Compound; System; Method; Remark; Result
amorphous In-Ga oxide (In:Ga = 1:5); "H atom (neighbours Ga at 1.51 Å (which has 3 O), In at 2.17 Å (6 O); nearest O at 2.13 and 2.40 Å) at an O vacancy with one H 3.3 Å away (charge 0; as H on metal; the missing O was bonded to 3 Ga; the metals nearest to the vacant site are Ga at 1.4 Å, Ga at 1.8 Å, Ga at 2.2 Å, Ga at 3.2 Å and Ga at 3.6 Å)"; HSE06 on r2SCAN geometries; "a learned potential made the glass; this form is never the stable one in HSE06"; l = 0 component of the spin population in the atom's PAW augmentation sphere 0.002 electrons
amorphous Ga-Zn oxide (Ga:Zn = 1:5); "O atom (neighbours Zn at 1.90 Å (which has 4 O), Zn at 1.96 Å (3 O), Zn at 2.01 Å (4 O); 1.62 Å from the defect) at an O vacancy holding one H (charge 0; as H on metal; the missing O was bonded to 2 Ga and 1 Zn; nearest metals Ga at 1.9 Å, Ga at 2.1 Å, Zn at 2.5 Å, Zn at 2.8 Å and Zn at 2.8 Å)"; HSE06 on r2SCAN geometries; "a learned potential made the glass; it may ionize in a larger cell; this form is never the stable one in HSE06"; "l = 0 component of the spin population in the atom's PAW augmentation sphere 0.005 electrons; on-site p spin magnetisation within the PAW radius 0.073 electrons"
amorphous indium gallium zinc oxide with an atomic ratio of In:Ga:Zn = 2:1:1; "H atom (neighbours Ga at 1.70 Å (which has 4 O), In at 2.04 Å (2 O); nearest O at 2.54 and 2.68 Å) at an O vacancy holding one H (charge 0; as H on metal; the missing O was bonded to 1 In, 1 Ga and 1 Zn; nearest metals Ga at 1.7 Å, Zn at 1.9 Å, In at 2.5 Å, In at 3.7 Å and In at 3.9 Å)"; LAK on r2SCAN geometries; "a learned potential made the glass; it may ionize in a larger cell; this form is never the stable one in HSE06"; l = 0 component of the spin population in the atom's PAW augmentation sphere 0.019 electrons
amorphous Ga-Zn oxide (Ga:Zn = 5:1); "Ga atom (neighbours O at 1.84, 1.87, 1.92, 1.97 and 2.06 Å; nearest metal Ga at 2.76 Å; 4.27 Å from the defect) at interstitial H (charge 0; as unbonded H; nearest metals Zn at 2.4 Å, Ga at 2.6 Å, Ga at 2.7 Å, Ga at 2.7 Å and Ga at 2.8 Å)"; HSE06 on r2SCAN geometries; "a learned potential made the glass; this form is never the stable one in HSE06"; "l = 0 component of the spin population in the atom's PAW augmentation sphere 0.001 electrons; on-site p spin magnetisation within the PAW radius 0.002 electrons; atomic d spin population ρ_d within the PAW radius 0.001 electrons"
InGaZnO4 in the amorphous phase; "O atom (neighbours Ga at 1.84 Å (which has 4 O), Ga at 1.90 Å (4 O), In at 2.24 Å (4 O); 3.72 Å from the defect) at an O vacancy holding one H (charge 0; as H on metal; the missing O was bonded to 3 In and 1 Zn; nearest metals Zn at 1.8 Å, In at 1.9 Å, In at 2.3 Å, In at 2.3 Å and Ga at 3.5 Å)"; r2SCAN; "a learned potential made the glass; it may ionize in a larger cell; this form is never the stable one in HSE06"; "l = 0 component of the spin population in the atom's PAW augmentation sphere 0.007 electrons; on-site p spin magnetisation within the PAW radius 0.028 electrons"
amorphous indium gallium zinc oxide with an atomic ratio of In:Ga:Zn = 1:1:2; "Zn atom (neighbours O at 1.96 and 2.01 Å; H at 1.63 Å; nearest metal Zn at 2.64 Å; 1.63 Å from the defect) at an O vacancy with one H 2.1 Å away (charge 0; as H on metal; the missing O was bonded to 1 In, 1 Ga and 2 Zn; the metals nearest to the vacant site are Zn at 1.6 Å, Zn at 1.9 Å, In at 2.2 Å, Ga at 3.0 Å and Ga at 3.5 Å)"; LAK on r2SCAN geometries; "a learned potential made the glass; it may ionize in a larger cell; this form is never the stable one in HSE06"; "l = 0 component of the spin population in the atom's PAW augmentation sphere 0.040 electrons; on-site p spin magnetisation within the PAW radius 0.066 electrons; atomic d spin population ρ_d within the PAW radius 0.005 electrons"
a-GaZnO (Ga:Zn = 2:1); "O atom (neighbours Ga at 1.84 Å (which has 3 O), Zn at 1.88 Å (3 O), Zn at 1.97 Å (4 O); 2.92 Å from the defect) at an O vacancy holding one H (charge 0; as H on metal; the missing O was bonded to 3 Ga; nearest metals Ga at 2.2 Å, Ga at 2.3 Å, Ga at 2.4 Å, Ga at 2.7 Å and Zn at 3.0 Å)"; LAK on r2SCAN geometries; "a learned potential made the glass; this form is never the stable one in HSE06"; "l = 0 component of the spin population in the atom's PAW augmentation sphere 0.007 electrons; on-site p spin magnetisation within the PAW radius 0.084 electrons"
amorphous indium gallium zinc oxide with an atomic ratio of In:Ga:Zn = 2:3:1; "In atom (neighbours O at 2.09, 2.10, 2.11 and 2.25 Å; nearest metal Ga at 3.24 Å; 2.02 Å from the defect) with the most spin in its sphere at an O vacancy with one H 3.0 Å away (charge 0; as H on metal; the missing O was bonded to 2 In, 1 Ga and 1 Zn; the metals nearest to the vacant site are In at 1.9 Å, In at 2.0 Å, In at 2.6 Å, In at 2.9 Å and In at 3.4 Å)"; r2SCAN; "a learned potential made the glass; the structure isn't a minimum in HSE06; this form is never the stable one in HSE06"; "l = 0 component of the spin population in the atom's PAW augmentation sphere 0.063 electrons; on-site p spin magnetisation within the PAW radius 0.036 electrons; atomic d spin population ρ_d within the PAW radius 0.014 electrons"
a-GaZnO (Ga:Zn = 1:2); "Ga atom (neighbours O at 1.84, 1.87 and 1.89 Å; nearest metal Zn at 2.57 Å; 2.09 Å from the defect) with the most spin in its sphere at an O vacancy (charge +1; the missing O was bonded to 2 Ga and 1 Zn; nearest metals Zn at 1.4 Å, Ga at 2.1 Å, Ga at 2.5 Å, Ga at 2.7 Å and Ga at 3.3 Å)"; r2SCAN; "a learned potential made the glass; this form is never the stable one in HSE06"; "l = 0 component of the spin population in the atom's PAW augmentation sphere 0.095 electrons; on-site p spin magnetisation within the PAW radius 0.118 electrons; atomic d spin population ρ_d within the PAW radius 0.006 electrons"
amorphous indium gallium zinc oxide with an atomic ratio of In:Ga:Zn = 3:2:1; "In atom (neighbours O at 2.13, 2.14, 2.15 and 2.21 Å; nearest metal Zn at 3.13 Å; 2.16 Å from the defect) with the most spin in its sphere at an O vacancy with one H 3.1 Å away (charge 0; as H on metal; the missing O was bonded to 2 In and 2 Ga; the metals nearest to the vacant site are Zn at 2.2 Å, In at 2.2 Å, In at 2.3 Å, In at 2.5 Å and Ga at 3.6 Å)"; r2SCAN; "a learned potential made the glass; it may ionize in a larger cell; this form is never the stable one in HSE06"; "l = 0 component of the spin population in the atom's PAW augmentation sphere 0.104 electrons; on-site p spin magnetisation within the PAW radius 0.052 electrons; atomic d spin population ρ_d within the PAW radius 0.005 electrons"
amorphous Ga2O3; "O atom (neighbours Ga at 1.83 Å (which has 4 O), Ga at 1.91 Å (5 O), Ga at 2.05 Å (5 O); 2.73 Å from the defect) at an O vacancy holding one H (charge 0; as H on metal; the missing O was bonded to 4 Ga; nearest metals Ga at 1.7 Å, Ga at 2.2 Å, Ga at 2.2 Å, Ga at 2.3 Å and Ga at 3.4 Å)"; HSE06 on r2SCAN geometries; "a learned potential made the glass; this form is never the stable one in HSE06"; "l = 0 component of the spin population in the atom's PAW augmentation sphere 0.010 electrons; on-site p spin magnetisation within the PAW radius 0.039 electrons"
amorphous indium gallium zinc oxide with an atomic ratio of In:Ga:Zn = 3:1:1; "Ga atom (neighbours O at 1.84, 1.85 and 1.92 Å; nearest metal In at 2.98 Å; 1.63 Å from the defect) with the most spin in its sphere at an O vacancy with one H 2.9 Å away (charge 0; as H on metal; the missing O was bonded to 2 In, 1 Ga and 1 Zn; the metals nearest to the vacant site are Ga at 1.6 Å, In at 2.2 Å, In at 2.3 Å, Zn at 2.4 Å and Ga at 3.2 Å)"; HSE06 on r2SCAN geometries; "a learned potential made the glass; the structure isn't a minimum in HSE06; it may ionize in a larger cell; this form is never the stable one in HSE06"; "l = 0 component of the spin population in the atom's PAW augmentation sphere 0.131 electrons; on-site p spin magnetisation within the PAW radius 0.115 electrons; atomic d spin population ρ_d within the PAW radius 0.004 electrons"
amorphous indium gallium zinc oxide with an atomic ratio of In:Ga:Zn = 1:3:2; "O atom (neighbours Ga at 1.88 Å (which has 4 O), Ga at 1.90 Å (3 O), Ga at 1.91 Å (4 O); 1.79 Å from the defect) at an O vacancy (charge +1; the missing O was bonded to 3 Ga; nearest metals Ga at 2.1 Å, Ga at 2.5 Å, Ga at 2.6 Å, Zn at 2.7 Å and Ga at 3.5 Å)"; LAK on r2SCAN geometries; "a learned potential made the glass; this form is never the stable one in HSE06"; "l = 0 component of the spin population in the atom's PAW augmentation sphere 0.009 electrons; on-site p spin magnetisation within the PAW radius 0.060 electrons"
a-GaZnO (Ga:Zn = 1:1); "Ga atom (neighbours O at 1.84, 1.86 and 1.96 Å; H at 1.55 Å; nearest metal Ga at 3.12 Å; 1.55 Å from the defect) at an O vacancy holding one H (charge 0; as H on metal; the missing O was bonded to 2 Ga and 1 Zn; nearest metals Ga at 1.8 Å, Ga at 1.8 Å, Ga at 3.5 Å, Zn at 3.6 Å and Zn at 3.6 Å)"; LAK on r2SCAN geometries; "a learned potential made the glass; this form is never the stable one in HSE06"; "l = 0 component of the spin population in the atom's PAW augmentation sphere 0.008 electrons; on-site p spin magnetisation within the PAW radius 0.013 electrons; atomic d spin population ρ_d within the PAW radius 0.011 electrons"
amorphous indium gallium zinc oxide with an atomic ratio of In:Ga:Zn = 2:1:2; "In atom (neighbours O at 2.05, 2.08, 2.18 and 2.24 Å; H at 2.23 Å; nearest metal In at 3.13 Å; 1.89 Å from the defect) at an O vacancy with one H 3.6 Å away (charge 0; as H on metal; the missing O was bonded to 1 In, 1 Ga and 1 Zn; the metals nearest to the vacant site are In at 1.9 Å, In at 2.0 Å, In at 2.1 Å, In at 3.3 Å and In at 3.8 Å)"; r2SCAN; "a learned potential made the glass; this form is never the stable one in HSE06"; "l = 0 component of the spin population in the atom's PAW augmentation sphere 0.023 electrons; on-site p spin magnetisation within the PAW radius 0.039 electrons; atomic d spin population ρ_d within the PAW radius 0.019 electrons"
amorphous In-Ga-Zn oxide (In:Ga:Zn = 4:2:3); "In atom (neighbours O at 2.11, 2.11, 2.19 and 2.29 Å; nearest metal Zn at 3.28 Å; 2.32 Å from the defect) with the most spin in its sphere at an O vacancy holding one H (charge 0; as H on metal; the missing O was bonded to 3 In; nearest metals In at 2.1 Å, In at 2.2 Å, In at 2.3 Å, Ga at 3.0 Å and Zn at 3.4 Å)"; HSE06 on r2SCAN geometries; "a learned potential made the glass; it may ionize in a larger cell; this form is never the stable one in HSE06"; "l = 0 component of the spin population in the atom's PAW augmentation sphere 0.214 electrons; on-site p spin magnetisation within the PAW radius 0.047 electrons; atomic d spin population ρ_d within the PAW radius 0.003 electrons"
amorphous In-Ga-Zn oxide (In:Ga:Zn = 1:2:1); "Ga atom (neighbours O at 1.82, 1.87 and 1.89 Å; H at 1.58 Å; nearest metal Zn at 2.86 Å; 1.58 Å from the defect) at an O vacancy with one H 2.0 Å away (charge 0; as H on metal; the missing O was bonded to 2 Ga and 1 Zn; the metals nearest to the vacant site are Ga at 1.6 Å, Zn at 2.1 Å, Ga at 2.3 Å, Ga at 3.1 Å and Zn at 3.1 Å)"; LAK on r2SCAN geometries; "a learned potential made the glass; this form is never the stable one in HSE06"; "l = 0 component of the spin population in the atom's PAW augmentation sphere 0.003 electrons; on-site p spin magnetisation within the PAW radius 0.009 electrons; atomic d spin population ρ_d within the PAW radius 0.001 electrons"
a-InGaO (In:Ga = 1:2); "In atom (neighbours O at 2.12, 2.13, 2.17, 2.19 and 2.22 Å; H at 2.05 Å; nearest metal In at 2.97 Å; 2.05 Å from the defect) at an O vacancy holding one H (charge 0; as H on metal; the missing O was bonded to 2 In and 2 Ga; nearest metals Ga at 1.8 Å, In at 2.0 Å, In at 2.3 Å, Ga at 2.5 Å and Ga at 3.7 Å)"; LAK on r2SCAN geometries; "a learned potential made the glass; it may ionize in a larger cell; this form is never the stable one in HSE06"; "l = 0 component of the spin population in the atom's PAW augmentation sphere 0.004 electrons; on-site p spin magnetisation within the PAW radius 0.004 electrons; atomic d spin population ρ_d within the PAW radius 0.002 electrons"
amorphous indium gallium zinc oxide with an atomic ratio of In:Ga:Zn = 2:1:3; "H atom (neighbours Zn at 1.62 Å (which has 3 O), In at 1.84 Å (4 O); nearest O at 2.44 and 2.70 Å) at an O vacancy with one H 2.9 Å away (charge 0; as H on metal; the missing O was bonded to 3 In; the metals nearest to the vacant site are In at 2.1 Å, In at 2.5 Å, In at 2.6 Å, Ga at 2.7 Å and Ga at 3.1 Å)"; LAK on r2SCAN geometries; "a learned potential made the glass; the structure isn't a minimum in HSE06; it may ionize in a larger cell; this form is never the stable one in HSE06"; l = 0 component of the spin population in the atom's PAW augmentation sphere 0.008 electrons
amorphous indium gallium zinc oxide with an atomic ratio of In:Ga:Zn = 4:1:1; "Ga atom (neighbours O at 1.82 and 1.83 Å; H at 1.72 Å; nearest metal In at 3.02 Å; 1.72 Å from the defect) with the most spin in its sphere at an O vacancy holding one H (charge 0; as H on metal; the missing O was bonded to 3 In; nearest metals Ga at 2.0 Å, In at 2.3 Å, In at 2.3 Å, In at 2.6 Å and In at 3.7 Å)"; r2SCAN; "a learned potential made the glass; the structure isn't a minimum in HSE06; it may ionize in a larger cell; this form is never the stable one in HSE06"; "l = 0 component of the spin population in the atom's PAW augmentation sphere 0.104 electrons; on-site p spin magnetisation within the PAW radius 0.111 electrons; atomic d spin population ρ_d within the PAW radius 0.005 electrons"
amorphous indium gallium zinc oxide with an atomic ratio of In:Ga:Zn = 1:4:1; "Ga atom (neighbours O at 1.84, 1.86, 1.87 and 1.89 Å; nearest metal Ga at 2.84 Å; 6.2 Å from the defect) at an O vacancy holding one H (charge 0; as H on metal; the missing O was bonded to 1 In, 1 Ga and 1 Zn; nearest metals Zn at 2.3 Å, Ga at 2.4 Å, In at 2.6 Å, Ga at 2.9 Å and Zn at 3.1 Å)"; LAK on r2SCAN geometries; "a learned potential made the glass; this form is never the stable one in HSE06"; "l = 0 component of the spin population in the atom's PAW augmentation sphere 0.003 electrons; on-site p spin magnetisation within the PAW radius 0.002 electrons; atomic d spin population ρ_d within the PAW radius 0.001 electrons"
a-InZnO (In:Zn = 2:1); "O atom (neighbours Zn at 2.09 Å (which has 5 O), Zn at 2.14 Å (5 O), In at 2.22 Å (6 O), In at 2.25 Å (5 O); 2.76 Å from the defect) at an O vacancy with one H 3.6 Å away (charge 0; as H on metal; the missing O was bonded to 3 In; the metals nearest to the vacant site are In at 2.0 Å, In at 2.0 Å, In at 2.7 Å, In at 3.4 Å and In at 3.5 Å)"; HSE06 on r2SCAN geometries; "a learned potential made the glass; it may ionize in a larger cell; this form is never the stable one in HSE06"; "l = 0 component of the spin population in the atom's PAW augmentation sphere 0.005 electrons; on-site p spin magnetisation within the PAW radius 0.045 electrons"
amorphous indium gallium zinc oxide with an atomic ratio of In:Ga:Zn = 10:1:1; "In atom (neighbours O at 2.01, 2.05, 2.09 and 2.09 Å; nearest metal In at 3.27 Å; 6.77 Å from the defect) at an O vacancy holding one H (charge 0; as H on metal; the missing O was bonded to 2 In and 1 Ga; nearest metals Ga at 2.1 Å, In at 2.4 Å, In at 2.8 Å, In at 3.2 Å and In at 3.5 Å)"; LAK on r2SCAN geometries; "a learned potential made the glass; it may ionize in a larger cell; this form is never the stable one in HSE06"; "l = 0 component of the spin population in the atom's PAW augmentation sphere 0.006 electrons; on-site p spin magnetisation within the PAW radius 0.005 electrons; atomic d spin population ρ_d within the PAW radius 0.001 electrons"
amorphous indium gallium zinc oxide with an atomic ratio of In:Ga:Zn = 3:1:2; "H atom (neighbours In at 1.79 Å (which has 4 O), Zn at 2.12 Å (4 O); nearest O at 2.37 and 2.58 Å) at an O vacancy with one H 2.7 Å away (charge 0; as H on metal; the missing O was bonded to 1 In, 1 Ga and 2 Zn; the metals nearest to the vacant site are Ga at 1.7 Å, In at 2.0 Å, Zn at 2.8 Å, Zn at 3.0 Å and Zn at 3.0 Å)"; r2SCAN; "a learned potential made the glass; it may ionize in a larger cell; this form is never the stable one in HSE06"; l = 0 component of the spin population in the atom's PAW augmentation sphere 0.029 electrons
a-InGaO (In:Ga = 3:1); "H atom (neighbours In at 1.86 Å (which has 4 O), In at 2.14 Å (5 O); nearest O at 2.56 and 2.70 Å) at an O vacancy with one H 2.6 Å away (charge 0; as H on metal; the missing O was bonded to 2 In and 1 Ga; the metals nearest to the vacant site are Ga at 1.9 Å, In at 2.3 Å, In at 2.3 Å, Ga at 3.0 Å and In at 3.4 Å)"; HSE06 on r2SCAN geometries; "a learned potential made the glass; this form is never the stable one in HSE06"; l = 0 component of the spin population in the atom's PAW augmentation sphere 0.021 electrons